Simulation summary

breakup of surface-bound H₂ into 2 adsorbed H on Mo₃Si(110) terminated by Si
functional: harmonic transition-state theory on rev-vdW-DF2
remark: this method missed its lab check on barriers
log10 of the forward rate constant in s⁻¹ at 200 °C: 10.7
log10 of the forward rate constant in s⁻¹ at 300 °C: 11.1
log10 of the forward rate constant in s⁻¹ at 400 °C: 11.3
log10 of the reverse reaction rate per site in s⁻¹ at unit coverages and 300 °C: 13.1
base-10 logarithm of the reactive sticking coefficient at 300 °C: -1.1

gas-phase reaction Hf(CH₃O)₄ + HCl → Hf(CH₃O)₃Cl + CH₃OH
functional: r2SCAN-D4//ωB97X-D3(BJ)
remark: the same calculation in ωB97M-V missed its lab check on transition metals' reaction enthalpies
enthalpy of reaction at 298 K: -38.2 kJ mol⁻¹

monoclinic HfO₂, Hg on the Hf site, most favourable atomic arrangement for each defect charge
functional: r2SCAN
remark: not checked against measurements
P_min (q = 0), lowest principal value of the elastic dipole tensor Pij (P > 0 for expansion): 6.2 eV
P2 (q = 0), elastic dipole tensor eigenvalue with P1 ≤ P2 ≤ P3 (positive for expansion): 15.5 eV
largest principal value of the elastic dipole tensor in charge state 0 (positive for lattice expansion): 18.3 eV

O-deficient orthorhombic Pca2_1 Hf₀.₇₅Zr₀.₂₅O₂ with uncompensated vacancies on 6.25% of the O sites, σ = 0, single SQS configuration, Hf₂₄Zr₈O₆₀
functional: r2SCAN
remark: not checked against measurements
lattice constant a: 5.247 Å
unit-cell edge b: 5.040 Å
lattice parameter c: 5.040 Å

gaseous Pt(CO)2(CNMe), name: dicarbonyl(methyl isocyanide)platinum
functional: ωB97M-V//ωB97X-D3(BJ)
ΔE for cation relaxation from the neutral equilibrium structure: -1.05 eV
anion relaxation energy (E_relaxed − E_neutral geometry): -0.31 eV

gaseous IrO2Cl, name: chlorodioxoiridium
functional: r2SCAN-D4//ωB97X-D3(BJ)
remark: not checked against measurements
adiabatic ionisation potential (AIP): 10.07 eV
vertical electron affinity (VEA): 2.03 eV
EA (adiabatic): 2.55 eV
vertical detachment energy of the anion: 2.75 eV

amorphous Ga-Zn-O with Ga:Zn = 1:1, Ga atom (bonded to 4 O; 3.80 Å from the defect) at an O vacancy holding two H (charge 0; as two H on metals; the missing O was bonded to 2 Ga and 1 Zn; nearest metals Ga at 1.8 Å, Zn at 1.9 Å, Ga at 2.2 Å, Zn at 3.2 Å and Ga at 3.2 Å)
functional: LAK on r2SCAN geometries
remark: such values missed their lab check; a learned potential made the glass
nuclear quadrupole coupling constant C_Q of ⁷¹Ga: 13.1 MHz

reaction TaI₂* + H* → TaI* + HI* on Si-terminated TaSi₂(101̄2)
functional: harmonic transition-state theory on RPBE//rev-vdW-DF2
log10 of the reverse reaction rate per site in s⁻¹ at unit coverages and 300 °C: 11.1

atomic H adsorbed on hydroxylated monoclinic ZrO2(-111), with 2.3 terminal OH, 2.3 bridging OH and 2.3 H2O per nm², coverage 0.75 per nm²
functional: r2SCAN+rVV10
deformation energy of the surface: 1.11 eV
interaction energy of the strained adsorbate and surface in the distortion/interaction analysis: -1.99 eV
dispersion component of the adsorption energy from the nonlocal correlation functional: -0.05 eV
ΔE_ZPE on adsorption: 0.30 eV
top harmonic vibrational wavenumber of the adsorbate: 3575 1/cm

a 6-atom Cu cluster on bare Ge(100), with buckled dimers (p(2×2)), unreacted with the surface
functional: HSE06+D3(BJ)//r2SCAN+rVV10
remark: the same calculation in r2SCAN+rVV10 missed its lab check; an atom lies within the surface
energy of the heaped or upright form less the flat-lying form: -0.16 eV

a-Si₂N₂O, reaction Si-N + HF → Si-F + H-N of one molecule with one Si-N bond, one representative bond, length 1.75 Å, reacting Si center with 2 O and 2 N neighbors, departing N with 3 Si at 131° and 132° relative to the bond
functional: transition-state theory on r2SCAN+rVV10
remark: not checked against measurements; a learned potential made the glass; rough, as the saddle's unstable mode wasn't resolved; no tunnelling or back reaction
common logarithm of the preexponential factor A in s⁻¹ (T = 900 °C, zero-point contribution included): 11.9

Si-Br cleavage reaction between the HF₂⁻ anion and halogen-etched silicon in aqueous media (cluster model: SiH(SiH₃)₂-Br), microsolvated by 3 extra waters, 1 mol/L etchant, associative route
functional: r2SCAN-D4/SMD//B3LYP-D4
remark: this method missed its lab check
Gibbs free energy of activation ΔG‡ at 25 °C for the greatest climb from the reactants or any previously reached minimum: 64.5 kJ mol⁻¹
log10(k_Eyring/s⁻¹) per bond at 25 °C with 1 mol/L etchant: 1.5

gaseous ZrF4(NMe3)⁻, doublet, anion of: tetrafluoro(trimethylamine)zirconium
functional: ωB97X-D3(BJ)
remark: the ion is at best metastable
highest F Hirshfeld spin population: 0.04
Hirshfeld spin population on the trimethylamine ligand: 0.08

bare C54 TiSi₂(001) surface, HfCl4 adsorbed on a full inhibitor layer of trimethoxy(propyl)silane (bound by Si(nPr)(OMe)3 → SiC5H13O2* + CH3O*; 1.3 per nm²), 1.57 nm² slab cell, gas phase at 10 Pa
functional: transition-state theory on rev-vdW-DF2//r2SCAN+rVV10
remark: not checked against measurements; the slab has a lower form; with estimated vibrations
log10 of the equilibrium site occupancy (fraction of sites) by the intact molecule at 250 °C, neglecting reactions: -3.0

NiSi (Pnma, #62), suspended (001)-oriented film, 0.84 nm in thickness,, 12 atomic layers thick, terminated on each side by Si 0.59 Å above the next Ni plane before relaxation, ordered top-side Cl adsorption at 5.9×10¹⁴ atoms/cm², [010] transport at 300 K, resolved by projection onto atom-centered spheres
functional: r2SCAN
fraction of the ballistic conductance carried by the adsorbed Cl atoms: 1.9 %
ballistic conductance projected onto layer 1 from the top (Si), normalised to the total: 3.3 %
ballistic conductance projected onto layer 2 from the top (Ni), normalised to the total: 15.3 %
ballistic conductance projected onto layer 3 from the top (Ni), normalised to the total: 9.7 %
ballistic conductance projected onto layer 4 from the top (Si), normalised to the total: 3.1 %
ballistic conductance projected onto layer 5 from the top (Si), normalised to the total: 3.4 %

reaction CoO₂⁺(g, rearranged) → CoO(g) + O⁺(g)
functional: ωB97M-V//ωB97X-D3(BJ)
remark: not checked against measurements; unsure, as CCSD(T) disagrees; spin-contaminated; lacks the spin-orbit correction
energy change on dissociation at 0 K: 8.20 eV

an isolated pair of neutral Ca and In atoms, lowest electronic state found, relative to the separate atoms
functional: scalar-relativistic LDA
remark: not checked against measurements
potential energy of interaction with the atoms 0.6 Å apart: 990.2 eV
potential energy of interaction with the atoms 0.7 Å apart: 574.6 eV
potential energy of interaction with the atoms 0.8 Å apart: 348.2 eV
potential energy of interaction with the atoms 0.9 Å apart: 222.1 eV
potential energy of interaction with the atoms 1 Å apart: 147.3 eV
potential energy of interaction with the atoms 1.1 Å apart: 99.95 eV

reaction IrCl(OH)(g) + e⁻ → Ir(OH)⁺(g) + Cl⁻(g) + e⁻
functional: B2GP-PLYP-D3(BJ)//ωB97X-D3(BJ)
remark: not checked against measurements
minimum energy thermochemically required for the reaction at 0 K: 9.17 eV

reaction ScCl₃(C₂H₄)(g) → ScCl₃(g) + C₂H₄(g)
functional: r2SCAN-D4//ωB97X-D3(BJ)
remark: not checked against measurements
BDE at 0 K: 0.84 eV

rutile SnO2 (P42/mnm), Al on Sn's site, charge -1, no free-carrier scattering, 1e20 defects/cm³, averaged over directions
functional: HSE06 (partly with r2SCAN force constants) + T-matrix and Boltzmann transport
remark: the same calculation in r2SCAN missed its lab check on dopants that give free carriers; the defect's scattering is probably a little low
LTC at 300 K with a 20 nm boundary MFP: 10.8 W/(m K)
LTC at 300 K with a 100 nm boundary MFP: 19.7 W/(m K)
LTC at 300 K with a 1000 nm boundary MFP: 30.9 W/(m K)

beta-Si₃N₄, Al on the Si site neighboring C on the Si site, Cs geometry, charge q = -1
functional: HSE06 at r2SCAN's lattice
shortest C–N bond length at the defect: 1.453 Å

Mo (Im3̄m, #229), Arᵢ diffusion, rate-limiting transition state for 3D diffusion, Ar adjacent to 5 Mo
functional: r2SCAN
remark: rough, from a coarse k-mesh
defect relaxation volume: 21.5 Å³

CaCu2Ge2 (I4/mmm)
functional: r2SCAN + Boltzmann transport
remark: this method missed its lab check
ρph along the a axis at 673 K: 28.3 μΩ-cm
phonon-limited electrical resistivity along c at 673 K: 17.2 μΩ-cm
orientationally averaged phonon-limited resistivity at 673 K: 23.3 μΩ-cm

Si at the Rh Σ11 (113) symmetric tilt GB with [11̄0] tilt axis (fcc), areal solute density 1/0.84 nm⁻²
functional: PBEsol
remark: only its sign in r2SCAN was checked against measurements
change in ideal work of separation per segregant atom, Rice-Wang thermodynamic model, segregant at its most favourable site on either fracture surface (negative if embrittling): -0.54 eV

amorphous SiO2 with 4.1 OH per nm², (benzene)(1,3-cyclohexadiene)ruthenium adsorbed on a full inhibitor layer of acetic acid (bound by AcOH + OH* → C2H3O2* + H2O; 3.4 per nm²), less one molecule per cell,, 1.45 nm² cell
functional: transition-state theory on HSE06-D3(BJ)//r2SCAN+rVV10
remark: not checked against measurements; one patch of a glass that a learned potential made; the slab has a lower form; with estimated vibrations
Arrhenius parameter Ea of molecular desorption at 250 °C: 0.69 eV
log10 of the rate constant for non-dissociative desorption in s⁻¹ at 150 °C: 9.7
log10 of the rate constant for non-dissociative desorption in s⁻¹ at 250 °C: 11.3
log10 of the rate constant for non-dissociative desorption in s⁻¹ at 350 °C: 12.3

a-In-Ga-Zn-O (In:Ga:Zn = 4:1:1) containing an H_i defect, 174-atom supercell, sample 5
functional: HSE06
remark: a learned potential made the glass; not checked against measurements; the RPA puts such levels lower in energy; corrected for the glass's own relaxation
E_CBM − ε(+1/-1) for the lowest-energy site at each q (hydride only at q = -1): -0.92 eV
defect level +1/-1 below EC (positive = below the CBM), with each charge state at its minimum-energy site: -0.82 eV

the reaction Ni(CH3CH(CH3)NCHCNCH(CH3)CH3)(iPr-dad)* → Ni(iPr-dad)* + CH3CH(CH3)NCHCNCH(CH3)CH3* on Si-terminated NiSi2(111), iPr-dad: 1,4-diisopropyl-1,4-diazabutadiene
functional: r2SCAN+rVV10//rev-vdW-DF2
remark: the same calculation in rev-vdW-DF2 missed its lab check
intrinsic activation energy of the surface step, from the adsorbed reactant: 1.13 eV

gas-phase ligand-exchange reaction WOCl₄ + AlH₃ → WH(O)Cl₃ + AlH₂Cl
functional: transition-state theory with Eckart tunneling on r2SCAN-D4//ωB97X-D3(BJ) (ωB97X-V for some structures)
remark: not checked against measurements; in ωB97M-V at 300 °C it's limited by collisions, so only an upper bound; overstated, as the saddle lies below the reactants
log10 k at 100 °C (high-pressure limit, k in cm³ molecule⁻¹ s⁻¹): -9.4
log10 k at 200 °C (high-pressure limit, k in cm³ molecule⁻¹ s⁻¹): -9.3
log10 k at 300 °C (high-pressure limit, k in cm³ molecule⁻¹ s⁻¹): -9.3
log10 k at 400 °C (high-pressure limit, k in cm³ molecule⁻¹ s⁻¹): -9.3

interstitially incorporated O₂ molecule in amorphous indium-zinc oxide (In:Zn molar ratio of 1:3), void-adjacent site where it sits as triplet O₂ in charge state 0, one O not bonded to any metal, the other bonded to Zn at 2.30 Å
functional: HISS
remark: a learned potential made the glass; not checked against measurements, and a related check on crystals missed; one site in one model
(2-/0) level's depth below the conduction band minimum: 0.93 eV
(-/0) level's depth below the conduction band minimum: 1.00 eV
(2-/-) level's depth below the conduction band minimum: 0.85 eV

aqueous conversion of [Ba(H2O)9]²⁺ (capped square antiprismatic, singlet) to [Ba(H2O)8]²⁺ (square antiprismatic, singlet), water gained or lost referenced to the liquid
functional: LC-ωPBE-D3(BJ)/SMD//B3LYP-D4 with no outer waters
remark: not checked against measurements
ΔG° at 25 °C: -8.7 kJ mol⁻¹

clean (0001) facet of Ru, tetrakis(ethylmethylamido)hafnium adsorbed on a full inhibitor layer of pyridine (bound by pyridine → pyridine*; 2.5 per nm²), less one molecule per cell,, 1.57 nm² periodic slab model
functional: transition-state theory on optB88-vdW//r2SCAN+rVV10
remark: not checked against measurements; with estimated vibrations
Arrhenius parameter Ea of molecular desorption at 250 °C: 1.32 eV
log10 of the rate constant for non-dissociative desorption in s⁻¹ at 150 °C: 4.7
log10 of the rate constant for non-dissociative desorption in s⁻¹ at 250 °C: 7.8
log10 of the rate constant for non-dissociative desorption in s⁻¹ at 350 °C: 9.8

(112̄0)-oriented 180° domain wall in Al₀.₆₆₇Yb₀.₃₃₃N with the wurtzite structure, armchair IDB, one randomly generated alloy supercell, N = 240 sites
functional: r2SCAN+rVV10
d_mean(Al) inside a domain: 1.926 Å
d_mean(Yb) inside a domain: 2.197 Å
average bond length of Al at the domain wall: 1.920 Å
average bond length of Yb at the domain wall: 2.224 Å